DFT results

r2SCAN predicts that Ni2Ca2Si (space group #15) has a real part of the dielectric function at 633 nm of -3.6 and an ε_2 at 633 nm of 16.